Computed values

- Ir_6 on fully CH3-terminated Si(111) (one CH3 on each top Si atom), most stable cluster geometry obtained, surface reaction not included: PBEsol (remark: the same calculation in r2SCAN+rVV10 missed its lab check; may include a change of the surface itself; an atom lies within the surface; a much lower form counts as reacted only by a slightly stretched bond; includes the cost of raising sunken adatoms to the surface; a larger cell may hold a lower, longer shape; rests on an intact structure that is metastable against reacting with the surface; a cluster changed between flat and heaped in this method; the flat form isn't level) adatom detachment energy (one atom, final state an isolated adatom) -0.70 eV